Calculated properties

According to optB86b-vdW on r²SCAN geometries, vacancy-mediated migration of Sn in ditantalum carbide in P-3m1, no. 164 (on Ta's site, paired with a vacancy of Ta) (remark: not checked against measurements; activation energies built on it missed their lab check) has a migration barrier (within the (001) plane) of 4.27 eV, a upper bound on the migration barrier (in all three dimensions) of 6.35 eV and a top of the highest hop in which the guest moves (above the lowest guest-vacancy pair) of 4.27 eV.
According to DFT-r2SCAN, a Zn atom (bonded to 4 O; 3.56 Å from the defect) at interstitial H (charge -1; as a hydroxyl; nearest metals Zn at 2.4 Å, Zn at 2.4 Å, Zn at 2.6 Å, Zn at 2.8 Å and In at 2.9 Å) in amorphous indium-zinc oxide (1:5 In:Zn) (remark: such values missed their lab check; a learned potential made the glass; it may ionize in a larger cell; metals trap two of the electrons, and in HSE06 such forms are almost never as stable as charge +1) has a quadrupole coupling C_Q of ⁶⁷Zn of 19.0 MHz and a field-gradient asymmetry η of 0.83.
According to PBE0-D4//rev-vdW-DF2, the sublimation In2(C8H15N2)2(Me)4(s) → In2(C8H15N2)2(Me)4(g) (C8H15N2 has SMILES CC(C)(C)N=C1CCC[N-]1) (molecular crystal, space group P21/c, 4 formula units per primitive cell, hypothetical packing copied from the Al analogue) (remark: the same calculation in rev-vdW-DF2 missed its lab check on differences between like compounds; the real compound may be bridged, and far less volatile) has a static sublimation energy (no vibrations) of 121.9 kJ/mol, a sublimation enthalpy at 298 K (estimated as the static energy minus 2RT) of 117.0 kJ/mol and a D4 dispersion part of the static sublimation energy of 144.7 kJ/mol.
At the DFT-r2SCAN level, an In atom (bonded to 5 O; 3.52 Å from the defect) at an O vacancy holding one H (charge -1; as H on metal; the missing O was bonded to 3 In; nearest metals In at 1.8 Å, In at 2.0 Å, In at 3.0 Å, In at 3.5 Å and Zn at 3.5 Å) in amorphous indium-zinc oxide (2:1 In:Zn) (remark: such values missed their lab check, which had only other elements; a learned potential made the glass; it may ionize in a larger cell; metals trap two of the electrons, and in HSE06 such forms are almost never as stable as charge +1; includes a lasting rearrangement of the glass) shows a quadrupole coupling C_Q of ¹¹⁵In of -184 MHz and a field-gradient asymmetry η of 0.21.
At the DD-PBE0 level, amorphous indium zinc oxide (1:2 In:Zn) with one O replaced by F (at an O site originally bonded to Zn at 1.95 Å, Zn at 1.98 Å, In at 2.17 Å, In at 2.28 Å) (remark: a learned potential made the glass; not checked against measurements; one site in one model; may include the glass's own relaxation) shows a Fermi level, counted upwards from the conduction band minimum, at which the ion takes two electrons and parts into a neutral O vacancy and a distant ion (charge +1) of 0.63 eV.
At the DFT-HSE06 level, Bi on Te's site in rhombohedral Sb2Te3 in R-3m (on the 6c site with 3 Sb neighbours at a mean 3.00 Å, with the pure elements as reservoirs) (remark: an unsure finite-size correction; not checked against measurements) shows a formation energy with Fermi level in mid gap of 0.17 eV, a most stable charge with Fermi level in mid gap of -1 e and a formation energy with Fermi level at valence band top (charge -1) of 0.41 eV.
At the DFT-HSE06 level, a Si vacancy decorated with 3 H atoms near the interface of Si2N2O on Si(001) (3.5 Å into the Si from interface 1) (remark: one site in one model; one charge is only metastable; an unsure charge correction; this method missed its lab check) shows a transition level above valence band of Si (+3/+2) of -0.21 eV.
At the rev-vdW-DF2 level, Br-precovered Mo(321) (6.3 Br per nm²) with adsorbed CH3OH (1.11 nm² cell) shows a net Bader charge on the adsorbate of -0.03 e, a work function change on adsorption of -0.40 eV and a highest harmonic wavenumber of the adsorbate of 3077 cm-1.
At the r²SCAN with HSE06 band edges level, an Y-for-In substitution (Y(In)) in InAl3P4 in P-43m, no. 215 (an ordered alloy) shows an only stable charge of 0.00 e.
At the DFT-r2SCAN level, the Be interstitial (Be(i)) in tantalum mononitride in P-6m2, no. 187 (remark: not checked against measurements) shows a solution energy (against bulk Be) of 3.26 eV.
At the HSE06-D3(BJ)//r²SCAN+rVV10 level, the etch step (*Si)2(*SiF)SiF + Cl2(g) → (*Si)2SiClF + *SiClF (Cl2 breaking the Si-Si dimer bond) on F-terminated Si(100)-(2×1) (one F per dimer atom) (1.18 nm² cell) (remark: not checked against measurements; the molecule's second half may instead land elsewhere or escape) shows a reaction energy (from the separated reactants to the product) of -3.62 eV.
According to harmonic transition-state theory on r²SCAN+rVV10//rev-vdW-DF2, the reaction Ir(C2H4)2(acac)* → Ir(C2H4)2* + acac* on Ir(211) precovered with 2.2 Si per nm² (1.82 nm² cell, acac: acetylacetonate) (remark: the same calculation in rev-vdW-DF2 missed its lab check on clean surfaces' barriers; may be too fast, as any rise to the separated fragments isn't counted) has a log10 of the reaction probability per collision from the gas (300 °C) of 0.0.
According to rev-vdW-DF2, an ordered monolayer of the carboxylic acid C13H23F3O2 (R-COOH → RCOO* + H*, R = 12,12,12-trifluorododecyl, H* on a surface anion) on bare monoclinic ZrO2(-111) (remark: not checked against measurements; a small difference, which magnifies errors) has a reaction energy per added molecule (on going from 2.25 to 4.51 per nm², negative if favourable) of -2.0 eV.
At the HSE06-D3(BJ) on r²SCAN+rVV10 geometries level, one Si atom on free-standing graphene with a single C vacancy whose 3 rim atoms are replaced by N (remark: r2SCAN+rVV10 missed the one such barrier measured; partly strain, at r2SCAN+rVV10's lattice constant) shows an energy relative to the free atom (at the transition state for passing through) of -3.60 eV and an energy relative to an adatom on the pristine sheet (at the transition state for passing through) of -3.06 eV.
According to r²SCAN on HSE06 geometries, a S-for-N substitution complexed with a Fe-for-Ga substitution (S(N)–Fe(Ga)) in wurtzite gallium(III) nitride in P63mc, no. 186 (charge +1, spin 5/2, about C3v symmetry, nucleus: N with 4 Ga at 1.96 to 1.98 Å, 2.79 Å from the atom with the most spin) (remark: in a test radical the isotropic part was over 25% off the all-electron value) has an isotropic ¹⁴N hyperfine coupling a of 1.84 MHz and an axial ¹⁴N hyperfine coupling b (A∥ = a + 2b) of 0.43 MHz.
At the optB88-vdW//rev-vdW-DF2 level, the CO/HfSi(210) adsorption system (Si-terminated surface, crystal axes chosen so that b < c < a) (remark: the same calculation in rev-vdW-DF2 missed its lab check) shows an adsorption energy (negative if bound) of -1.39 eV and a formation energy (against CH4(g), H2O(g) and H2(g)) of 1.24 eV.
At the r²SCAN with HSE06 band edges level, F on O's site in Zn2SnO4 in P4122 (on the 8d site with 3 Zn + 1 Sn neighbours at a mean 2.04 Å, with the pure elements as reservoirs) (remark: not checked against measurements) shows a formation energy with Fermi level in mid gap of -1.81 eV and a most stable charge with Fermi level in mid gap of 1 e.
According to rev-vdW-DF2, near-surface outward diffusion of atomic F in the Sc-terminated ScSi(010) slab (axes c < a < b, the most weakly bound atom of an adsorbed layer of 5.2 F atoms/nm² (3 per cell), with the others left on the surface, from its most stable site up to 2.15 Å deep to that on the surface) (remark: not checked against measurements; a lower route may have been missed; the saddle leads to a state with another adatom moved) has an overall barrier (without zero-point energy) of 0.21 eV, a zero-point correction to the barrier of -0.02 eV and a rate prefactor (300 °C) of 5.3e+12 s⁻¹.
According to ωB97M-V/SMD//B3LYP-D4, Si–O bond cleavage in Si(OH)F2-OSiH3 (a cluster model of SiO2) by OH⁻ in aqueous solution (6 further explicit waters, etchant at 1 mol/L, associative path) (remark: this method missed its lab check) has an electronic energy of the product complex relative to the separated reactants of -104.4 kJ/mol.
At the TASK on r²SCAN+rVV10 geometries level, a ferroelectric Pca2_1 Hf0.5Zr0.5O2(001) film sandwiched between W(110) electrodes under short-circuit conditions (8 cation planes thick, ordered alloy, bcc W strained to fit the film, abrupt single-domain model, polarization counted from cubic fluorite, with Hf in place of all the outermost cations at its top interface, at the top electrode) (remark: the same calculation in r2SCAN+rVV10 missed its lab check; includes any change in the interface's bonding) shows a change in the electron barrier on polarization switching (pointing away from the electrode minus toward it) of -0.52 eV.
According to transition-state theory on HSE06-D3(BJ)//r²SCAN+rVV10 with a CCSD(T) cluster correction, the reaction O-H* + O-GeMe3* → (O)2GeMe2* + CH4 (later ligand exchange; following O-H* + GeMe4 → O-GeMe3* + CH4; the grafted Ge is bonded to one O of the surface) on SiO2 (amorphous, OH coverage 4.1 nm⁻²) (1.45 nm² cell) (remark: r2SCAN+rVV10 missed its lab check on barriers; one patch of a glass that a learned potential made) has a log10 of the rate constant of crossing the barrier in s⁻¹ (100 °C) of -19.8, a log10 of the rate constant of crossing the barrier in s⁻¹ (200 °C) of -13.1, a log10 of the rate constant of crossing the barrier in s⁻¹ (300 °C) of -8.7 and a log10 of the rate constant of crossing the barrier in s⁻¹ (400 °C) of -5.7.
According to rev-vdW-DF2//r²SCAN+rVV10, the reaction O-H* + SiH2(NEt2)2 → O-SiH2(NEt2)* + HNEt2 (first ligand exchange) on hydroxylated monoclinic HfO2(001), with 7.6 bridging OH per nm² (1.06 nm² cell) (remark: r2SCAN+rVV10 missed its lab check on barriers) has an overall barrier (largest rise from any state to a later one, desorption included) of 0.60 eV.
At the DFT-r2SCAN level, an O atom (bonded to 3 In; 2.76 Å from the defect) at two interstitial H from a split H2 (charge 0; as one H on metal and a hydroxyl; the metals nearest to either H are In at 1.8 Å, Ga at 2.6 Å, In at 2.7 Å, In at 2.7 Å and In at 2.8 Å) in amorphous indium-gallium oxide (2:1 In:Ga) (remark: not checked against measurements; a learned potential made the glass; with the core hole its sign may differ) shows an initial-state O 1s binding-energy shift (relative to its element's mean in the defect-free film) of 0.06 eV and an initial-state O 1s binding-energy shift (relative to the same atom without the defect) of -0.12 eV.
According to r²SCAN+rVV10, the etch step (*Ge)SiF3 + HF(g) → *GeH + SiF4(g) (HF breaking the last Si-Ge back bond) on hydrogen-terminated germanium (111) with one Ge-H bond per top-layer atom (1.25 nm² cell) has a Si-F distance at the transition state (a bond that the reaction forms) of 1.86 Å, a Ge-H distance at the transition state (a bond that the reaction forms) of 1.84 Å, a F-H distance at the transition state (a bond that the reaction breaks) of 1.20 Å, a Si-Ge distance at the transition state (a bond that the reaction breaks) of 2.65 Å and a lower bound on the transition state's imaginary frequency of 918 cm-1.
At the binary-encounter-Bethe (BEB) theory on G0W0 levels//ωB97X-D3(BJ) level, gaseous Si(CF3) (name: (trifluoromethyl)silicon) (remark: this method missed its lab check) shows a peak total electron-impact ionization cross section of 8.36 Å².
At the PBEsol (partly with r²SCAN force constants) + T-matrix and Boltzmann transport level, interstitial Cr in zinc-blende GaAs in F-43m (charge +1, 5 unpaired electrons, no free-carrier scattering, 1e20 defects/cm³, 300 K, relaxation-time approximation) (remark: the same calculation in r2SCAN missed its lab check on dopants that give free carriers; the defect's scattering is probably a little low; leaves out scattering by the defect's spin or reorientation) shows a phonon frequency (below which 50% of the heat is carried) of 1.2 THz and a phonon mean free path (below which 50% of the heat is carried) of 230 nm.
At the r²SCAN + T-matrix and Boltzmann transport level, a vacancy on the Sb sublattice of aluminium antimonide in F-43m, no. 216 (charge +1, no free-carrier scattering) (remark: this method missed its lab check on dopants that give free carriers; the defect's scattering is probably a little low; a lower structure may have been missed; this charge state may not be the stable one) shows a lattice thermal conductivity at 300 K (1e17 defects/cm³) of 62.2 W/(m K), a lattice thermal conductivity at 300 K (1e18 defects/cm³) of 57.2 W/(m K), a lattice thermal conductivity at 300 K (1e19 defects/cm³) of 36.8 W/(m K) and a lattice thermal conductivity at 300 K (1e20 defects/cm³) of 13.5 W/(m K).
According to PBE0-D3(BJ)/SMD//B3LYP-D4, Si-H oxidation of Si(OH)3-H by ClO⁻(aq) (3 further explicit waters, etchant at 1 mol/L, multistep oxidation) (remark: this method missed its lab check) has a Gibbs energy of the reactant complex relative to the separated reactants (25 °C) of 1.2 kJ/mol, a Gibbs energy of the first transition state relative to the separated reactants (Si-O forms, 25 °C) of 37.9 kJ/mol, a Gibbs energy of the intermediate relative to the separated reactants (adduct, 25 °C) of 33.2 kJ/mol, a Gibbs energy of the second transition state relative to the separated reactants (H-O forms, Si-H breaks and O-Cl breaks, 25 °C) of 57.2 kJ/mol and a Gibbs energy of the product complex relative to the separated reactants (25 °C) of -421.9 kJ/mol.
According to LDA + Kubo-Greenwood on PBEsol geometries, randomly placed Re atoms on Ni sites in NiAl in Pm-3m (2.8 per 100 lattice sites, or 6% of the Ni sites, atoms at rest, averaged over directions) has a residual resistivity of 25.4 μΩ cm and a residual resistivity per defect concentration of 9.0 μΩ cm per % of sites.
According to transition-state theory with Eckart tunneling on r²SCAN-D4//ωB97X-D3(BJ), the gas-phase insertion WH2Cp2 + SiF2 → WH(SiHF2)Cp2 (remark: the same calculation in ωB97M-V missed its lab check on rates; may be far slower at low pressure) has a log10 of the rate constant in cm³ molecule⁻¹ s⁻¹ (100 °C, high-pressure limit) of -24.1, a log10 of the rate constant in cm³ molecule⁻¹ s⁻¹ (200 °C, high-pressure limit) of -22.2, a log10 of the rate constant in cm³ molecule⁻¹ s⁻¹ (300 °C, high-pressure limit) of -20.9 and a log10 of the rate constant in cm³ molecule⁻¹ s⁻¹ (400 °C, high-pressure limit) of -19.9.
At the RPBE//rev-vdW-DF2 level, the fragmentation of surface-bound Mo(cyclo[CCHCHCHCH]) into Mo and cyclo[CCHCHCHCH] adsorbates on silicon-terminated Mo5Si3(110) (remark: a much lower path may exist; DFT didn't follow the whole path) shows an activation barrier from the adsorbed reactant of 2.74 eV.
At the r²SCAN+rVV10 level, the ligand transfer F* + SiCl4 → Cl* + SiFCl3, which hands Cl to the added Zr atom (originally bonded to 6 F; already with 2 Cl in place of as many F) on β-ZrF4(100) with one added ZrF4 unit (1.54 nm² cell) (remark: this method missed its lab check on barriers) shows an activation barrier (from the adsorbed state) of 0.78 eV, a transition-state energy (relative to the separated reactants) of 0.18 eV and a reverse barrier (from the adsorbed products) of 0.33 eV.